DFT results

| Crystal | Space group | Functional | Result |
|---|---|---|---|
| C5H4ClNO3S | No. 14 | r2SCAN+rVV10 | n(C 2p) per atom summed over filled states 2.7; centroid of the occupied C 2p PDOS (E_VBM = 0) -5.13 eV; n(H 1s) per atom summed over filled states 0.6; centroid of the occupied H 1s PDOS (E_VBM = 0) -6.36 eV; n(O 2p) per atom summed over filled states 4.9; centroid of the occupied O 2p PDOS (E_VBM = 0) -2.34 eV |
| Zn3BeO4 | I-42m | r²SCAN | Pugh's ratio B/G 2.70; longitudinal wave velocity 6.76 km s⁻¹; shear wave velocity 3.36 km s⁻¹; vm 3.78 km s⁻¹; Debye characteristic temperature 517 K; minimum lattice thermal conductivity κ_min 1.6 W/(m·K) |
| Cs2TlVOF5 | I4mm | r2SCAN+U | electron effective mass mn* (density of states) 13 m_e; effective density of states in the conduction band at 300 K 1.1e+21 per cm³; energy difference from the first conduction band to the next with the same spin 0.00 eV; E_CBM(opposite spin) − E_CBM 0.76 eV; m*_DOS,h 18 m_e; effective density of states in the valence band at 300 K 2e+21 per cm³ |
| palladium ditelluride | No. 205 | r²SCAN | R(450 nm) 49 %; R(550 nm) 55 %; R(633 nm) 60 %; R(650 nm) 61 % |